Computed values

α-cristobalite SiO$_{2}$(101) surface with 4.9 single silanol groups per nm², band of the bend of OH bonded to Si (mixed with the Si-O stretch of OH bonded to Si; motion of the slab's own bonds; the 3rd highest in wavenumber of 4 such; one mode per cell) at the reacting site after the step O-Ru(C5H5)* + HCOOH → O-Ru(O2CH)* + CpH (earlier: RuCp2 binds at O-H and loses Cp as CpH), cell covering 1.6 square nanometres / rev-vdW-DF2 (remark: such values missed their lab check in r2SCAN+rVV10; the product may have lower forms) / harmonic frequency ω 900 cm^-1
Ti$_{2}$CN (I4$_{1}$/amd), $\mathrm{La_{Ti}}$ defect, ordered alloy / DFT-r2SCAN (remark: not checked against measurements) / dissolution energy of La with elemental bulk La and Ti as reference states 6.25 eV
diamond cubic Si (Fd$\bar{3}$m), $\mathrm{Bi_{Si}}$–$\mathrm{Au_{Si}}$ center, charge +1, spin 3/2, about C3v symmetry, nucleus: Si with 4 Si at 2.35 to 2.36 Å, 5.69 Å from the atom with the most spin, mean of 3 alike / DFT-HSE06 (remark: the ground state is unsure; the isotropic part lacks core polarization) / smallest-magnitude principal value of the ²⁹Si hyperfine tensor -5.02 MHz / median-magnitude eigenvalue of A(²⁹Si) -5.18 MHz / ²⁹Si principal hyperfine coupling constant of largest magnitude -10.7 MHz
zincite (ZnO), $\mathrm{Ir_{Zn}}$ defect, charge 0, spin 3/2, about C3v symmetry, nucleus: O with 4 Zn at 1.96 to 1.98 Å, 5.02 Å from the atom with the most spin, mean of 6 alike / DD-PBE0 on HSE06 geometries / isotropic part of the ¹⁷O hyperfine tensor -1.09 MHz / ¹⁷O anisotropic HFCC A$_{aniso}$ (A∥ = A$_{iso}$ + 2A_aniso) -0.18 MHz / spin-up minus spin-down electron count in the atom's Voronoi cell 0.003 electrons
zinc-blende BP (F-43m), interstitial Co, charge +1, 2 unpaired electrons / DFT-PBEsol (remark: from a small supercell, whose images affect the defect strongly) / distance between Co and its 4 nearest B neighbours 2.04 Å / Co–B stretching force constant for the 4 nearest B neighbors 5.9 eV/Å² / distance between Co and its 6 nearest P neighbours 2.33 Å / Co–P stretching force constant for the 6 nearest P neighbors 4.2 eV/Å²
3C-SiC (F$\bar{4}$3m), $\mathrm{Rh_{Si}}$ defect, 3C polytype, charge 0, spin 1/2, about C3v symmetry, nucleus: Si with 4 C at 1.86 to 1.89 Å, 3.12 Å from the atom with the most spin, mean of 3 alike / PBEsol on HSE06 geometries (remark: the isotropic part lacks core polarization) / A$_{iso}$(²⁹Si) -4.38 MHz / anisotropic ²⁹Si hyperfine constant b (A∥ = a + 2b) -0.61 MHz
loss of H⁺ from [Ca(C$_{2}$H$_{4}$NO$_{2}$)(H$_{2}$O)$_{5}$]⁺ with uptake of H$_{2}$O, giving neutral [Ca(C$_{2}$H$_{4}$NO$_{2}$)(OH)(H$_{2}$O)$_{5}$] in aqueous solution, ligand, in any protonation state: glycinate / PBE0-D3(BJ)/SMD//B3LYP-D4 with no outer waters and a literature proton hydration energy (remark: the same calculation in ωB97M-V/SMD missed its lab check; the method's mean absolute error on like measurements is 4.1 log units) / pKa (25 °C) 17.4
bare rutile GeO2(110), ordered monolayer of the sulfonic acid C10H5F17O3S (R-SO3H → RSO3* + H*, R = 1H,1H,2H,2H-perfluorodecyl, H* on a surface anion) / optB88-vdW on rev-vdW-DF2 geometries (remark: not checked against measurements; sensitive to the slab's thickness; a small difference, which magnifies errors) / differential reaction energy per molecule from 2.24 to 2.80 molecules/nm² (negative = favorable) -3.6 eV / differential reaction energy per molecule from 2.80 to 3.74 molecules/nm² (negative = favorable) -2.0 eV
monoclinic Ga$_{2}$O$_{3}$, $\mathrm{As_{Ga}}$ defect, Ga site type: 6 × O at mean 2.00 Å, spin polarization 1 μB at q = +1 and 0 μB at q = 0, metastable minimum used for q = +1 / HISS (remark: one charge is never the lowest (negative U); such barriers missed their lab check, and real ones can be far lower) / classical electron capture barrier at charge +1 from the configuration coordinate diagram 0.11 eV / E$_{b}$ (Marcus), electron capture, q = +1 0.09 eV
BCl$_{3}$ adsorbed on the bare a-HfO$_{2}$ surface (a = amorphous), undissociated, 0.84 molecules/nm² / r2SCAN+rVV10 (remark: one small patch, and a learned potential made the glass; at best metastable, as a reacted form is lower in r2SCAN+rVV10) / total Bader charge summed over the adsorbate atoms, net of nuclear charge 0.07 e / shift in the local vacuum level above the surface upon adsorption 0.33 eV
2H-AlN, $\mathrm{C_{Al}}$ defect, net magnetization 1 μB (q = -2), 0 μB (q = -3), metastable geometry for q = -3 / DFT-HSE06 (remark: it has rearranged away from the named sites; one charge is never the lowest (negative U); such values missed their lab check) / structural relaxation energy of the q = -2 state from the atomic positions of the q = -3 state 1.35 eV / structural relaxation energy of the q = -3 state from the atomic positions of the q = -2 state 1.82 eV
SiH$_{3}$CH$_{3}$* → SiH$_{2}$CH$_{3}$* + H* on Ni/Si-terminated NiSi(111) with 0.6 iPr-dad per nm², 1.54 nm² cell, iPr-dad: 1,4-diisopropyl-1,4-diazabutadiene / harmonic transition-state theory on rev-vdW-DF2 (remark: this method missed its lab check on clean surfaces' barriers; the saddle is mainly another motion than the bond's breaking) / common logarithm of the rate constant of the back reaction in s⁻¹ per site, at 300 °C and unit coverages 0.1 / log10 of the reactive uptake coefficient at 300 °C, excluding site blocking by the layer -2.1
a-InGaZnO$_{4}$ terminated by OH at an areal density of 6.9 nm⁻², band of the antisymmetric deformation of CH3 bonded to C (4 modes per cell) at the reacting site after the step O-AlMe(OiPr)* + H2O → O-Al(OH)(OiPr)* + CH4 (earlier: AlMe2(OiPr) monomer binds at O-H and loses Me as CH4), cell covering 1.2 square nanometres / r2SCAN+rVV10 (remark: not checked against measurements; one small patch, and a learned potential made the glass; the product may have lower forms) / infrared intensity I$_{⊥}$ (per cell, field perpendicular to the surface plane) 6.6 km/mol
Zn(C$_{2}$H$_{5}$)$_{2}$* → Zn(C$_{2}$H$_{5}$)* + C$_{2}$H$_{5}$* on Ru(0001) precovered with 9.8 O atoms/nm², 1.02 nm² of surface per periodic cell / rev-vdW-DF2 (remark: this method missed its lab check on clean surfaces' barriers; it may split as it lands) / activation energy from the adsorbed reactant 0.03 eV
clean Si(001) 2×1, reaction Bi (second layer) + Si (top layer) → Bi (top layer) + Si (second layer) (direct exchange between the top two layers; the two bonded atoms swap places directly, with no adatom or vacancy to help), cell cross-section 2.36 nm² parallel to the surface / HSE06-D3(BJ)//r2SCAN+rVV10 (remark: not checked against measurements; its electronic state is in doubt) / reaction energy ΔE -1.55 eV
GaN(10$\bar{1}$0) facet whose top Ga atoms each carry one NH$_{2}$ and whose top N atoms each carry one H, etch step *Ga + *NH2 + HF(g) + H2O(g) → *Ga-F + H2O(g) + NH3(g) (HF turning NH2 into NH3, with H2O as the proton's relay), computational cell spanning 0.99 nm² in the surface plane / rev-vdW-DF2//r2SCAN+rVV10 (remark: not checked against measurements) / reaction barrier with an intermediate as the reference 0.42 eV / ΔE$_{TS}$ vs. isolated reactants -1.19 eV / reverse barrier from an intermediate 0.23 eV
amorphous phase of In-Ga-Zn-O with 4:1:1 cation stoichiometry, O atom (bonded to 2 In and 2 Ga; 2.82 Å from the defect) at interstitial H (charge -1; as H on metal; nearest metals Zn at 1.8 Å, In at 1.8 Å, Zn at 3.2 Å, Ga at 3.4 Å and Ga at 3.7 Å) / DFT-r2SCAN (remark: not checked against measurements; a learned potential made the glass; usually not the lowest form at this charge; includes a lasting rearrangement of the glass; without the cell's charged background, about 0.2 eV higher per unit of positive charge; with the core hole its sign may differ) / initial-state contribution to the O 1s binding energy shift from the average over O atoms in the defect-free film -0.09 eV / O 1s binding energy shift in the initial-state approximation, relative to the same atom without the defect 0.07 eV
isolated indium atom adsorbed on pristine monoclinic ZrO$_{2}$($\bar{1}$11) / transition-state theory on PBEsol with r2SCAN+rVV10's prefactor (remark: the same calculation in r2SCAN+rVV10 missed its lab check on barriers) / k$_{hop}$ per path along the easiest direction (T = 25 °C) 900000 s⁻¹ / k$_{hop}$ per path along the easiest direction (T = 100 °C) 1.8e+07 s⁻¹ / k$_{hop}$ per path along the easiest direction (T = 250 °C) 5.2e+08 s⁻¹ / k$_{hop}$ per path along the easiest direction (T = 400 °C) 3.4e+09 s⁻¹
corundum (Al$_{2}$O$_{3}$), $\mathrm{Zr_{Al}}$–$\mathrm{Ge_{Al}}$ center, charge +1, spin 1/2, about C3 symmetry, nucleus: O with 4 Al at 1.86 to 1.98 Å, 4.89 Å from the atom with the most spin, mean of 3 alike / r2SCAN on HSE06 geometries (remark: this charge is never the stable one) / ¹⁷O NQCC 2.79 MHz / spin-up minus spin-down electron count in the atom's Voronoi cell 0.005 electrons
complex of Ga(C$_{2}$H$_{5}$)$_{3}$ with atomic bromine that precedes the gas-phase abstraction yielding Ga(C$_{2}$H$_{4}$)(C$_{2}$H$_{5}$)$_{2}$ and HBr, in the doublet electronic state / PW6B95-D3(BJ)//ωB97X-D3(BJ) (remark: not checked against measurements) / enthalpy minus the summed enthalpies of the isolated reactants, all at 298 K -158.8 kJ mol⁻¹
amorphous In-Zn-O with In:Zn = 2:1, In atom (bonded to 6 O; 3.41 Å from the defect) at an O vacancy (charge 0; the missing O was bonded to 3 In and 1 Zn; nearest metals In at 2.0 Å, In at 2.1 Å, In at 2.5 Å, Zn at 2.8 Å and In at 3.0 Å) / DFT-r2SCAN (remark: not checked against measurements; a learned potential made the glass; it may ionize in a larger cell; with the core hole its sign may differ) / initial-state contribution to the In 1s binding energy shift from the average over In atoms in the defect-free film 0.19 eV / In 1s binding energy shift in the initial-state approximation, relative to the same atom without the defect 0.20 eV
C (Fd-3m), interstitial C next to interstitial H, charge 0, Cs symmetry, local vibrational mode: the 3rd highest of 7, a bend or wag of H across its bond to C / DFT-r2SCAN / harmonic vibrational frequency shift on substituting ¹³C for the defect's ¹²C -15.0 cm^-1 / harmonic frequency shift on substituting ¹³C for ¹²C at a neighbouring site 1.31 Å from the defect C atom -12.7 cm^-1
tetragonal HfO$_{2}$:Sc,Mo (P42/nmc, 12.5% Sc and 6.25% Mo relative to all cations), cell and ions relaxed to zero stress, single Hf$_{26}$Sc$_{4}$Mo$_{2}$O$_{64}$ SQS cell / DFT-PBEsol (remark: the same calculation in r2SCAN+rVV10 missed its lab check; the tetragonal cell is distorted, and is tetragonal only on average) / E − E_Pca2_1 23.7 meV per formula unit
amorphous phase of In-Ga-Zn-O with 1:3:6 cation stoichiometry, O atom (bonded to 2 In and 2 Zn at 1.97 to 2.12 Å), pristine structure from quench run 6 / DFT-r2SCAN (remark: such values missed their lab check; a learned potential made the glass) / ¹⁷O C_Q -2.77 MHz / EFG tensor asymmetry 0.65
diffusion of the pair of substitutional Si and a vacancy on Rh sites along the Σ5 (310)[001] symmetric tilt grain boundary in CsCl-type RhAl / RPBE (remark: not checked against measurements) / E$_{seg}$ relative to the same defect in bulk RhAl (negative = bound) -2.33 eV
hafnon (HfSiO$_{4}$), $\mathrm{N_{O}}$–$\mathrm{Al_{Si}}$ center, charge +3, spin 1/2, about C1 symmetry, nucleus: Hf with 8 O at 2.07 to 2.64 Å, 3.44 Å from the atom with the most spin / PBEsol on HSE06 geometries / spin-up minus spin-down electron count in the atom's Voronoi cell 0.017 electrons
uncovered (110) surface of TiO$_{2}$ with the rutile structure, ordered monolayer of the sulfonic acid C6H6O3S (R-SO3H → RSO3* + H*, R = phenyl, H* on a surface anion), packing density 5.23 molecules/nm², 2 per supercell / optB88-vdW on rev-vdW-DF2 geometries (remark: not checked against measurements; sensitive to the slab's thickness; not every molecule is bonded to the surface; protons moved, so the layer isn't quite the equation's product) / reaction energy per molecule relative to the uncoated surface and gas-phase molecules (negative = favorable) -1.96 eV
ZrSiO$_{4}$ (I4$_{1}$/amd), $\mathrm{v_{Si}}$–$\mathrm{F_{O}}$ center, charge -3, atom: Zr with 7 O at 1.99 to 2.42 Å and 1 F at 2.23 Å, 2.2 Å from the defect / HSE06 ΔSCF on r2SCAN geometries (remark: such values missed their lab check, which had only other elements) / E$_{B}$(Zr 3d) − E$_{B}$(Zr 3d, perfect crystal) -1.13 eV
amorphous silicon oxycarbide with 9% C and no H (modelled as Si42C10O64), reaction Si-O + CH3OH → Si-OCH3 + H-O of one molecule with one Si-O bond, at one 1.63 Å bond picked as typical, with the attacked Si bonded to 4 O, and the leaving O to 2 Si at an angle of 134° to the bond / r2SCAN on r2SCAN+rVV10 geometries (remark: not checked against measurements; the glass is a bond-switching model) / reactant complex energy with respect to the isolated molecule and the empty glass -0.28 eV
Ga vacancy near the interface of an Al$_{2}$SiO$_{5}$ layer on a GaN(0001) substrate, 6.1 Å into GaN from interface 1, Ga-polarity (0001) face of GaN touching Al$_{2}$SiO$_{5}$, 4 bonds to N / DFT-r2SCAN (remark: one site in one model; a metastable level in HSE06; the defect moves or rebonds away from this site; a broken-symmetry spin state; the same calculation in HSE06 missed its lab check) / ε(+2/+1) − E$_{VBM}$, GaN 0.62 eV
amorphous Ga-Zn-O with Ga:Zn = 2:1, Ga atom (neighbours O at 1.90, 1.91 and 1.97 Å; nearest metal Zn at 2.87 Å; 4.04 Å from the defect) with the most spin in its sphere at an O vacancy holding one H (charge 0; as H on metal; the missing O was bonded to 2 Ga and 1 Zn; nearest metals Ga at 1.8 Å, Ga at 1.8 Å, Zn at 2.2 Å, Ga at 3.0 Å and Zn at 3.1 Å) / LAK on r2SCAN geometries (remark: a learned potential made the glass; this form is never the stable one in HSE06) / l = 0 component of the spin population in the atom's PAW augmentation sphere 0.213 electrons / on-site p spin magnetisation within the PAW radius 0.125 electrons / spin-up minus spin-down d occupation in the atom's PAW sphere -0.006 electrons
Ir self-diffusion along the coincidence interface of Ir(111) with Ti-terminated TiN(111), surface cell ratio 16:13, misorientation 13.9°, ε1 = 0.8% and ε2 = 0.8% in TiN / RPBE (remark: the same calculation in r2SCAN missed its lab check; an idealized interface; metastable, as the host can rebuild around the defect) / [$\bar{1}$01] diffusion activation energy, migration plus any defect formation 3.30 eV / [1$\bar{2}$1] diffusion activation energy, migration plus any defect formation 3.30 eV / minimum activation energy over directions, referenced to bulk diffusion -0.77 eV